Calculated properties

Q: What does HISS give for monoclinic AlInGa2P3As (space group Cm, monoclinic)?
A: The highest Γ-point phonon frequency of the simulation cell is 453.7 cm⁻¹ and the mixing energy relative to In2Ga2P3As and Al2Ga2P3As in the Fmm2 structure is -1.694 meV atom⁻¹.